Computed values

Crystal; Symmetry; Case; Functional; Remark; Result
Pb3Ti2SnO9; Pm; under biaxial strain of +1.5% in the (001) plane; LAK; -; volume 13.8 Å³/atom
Sr2Mn2O5; Pbam; under biaxial strain of -1.5% in the (010) plane; r2SCAN meta-GGA; not the ground state; "longest distance from O to its first shell of neighbours 2.018 Å; strain normal to the (010) plane 1.367 %"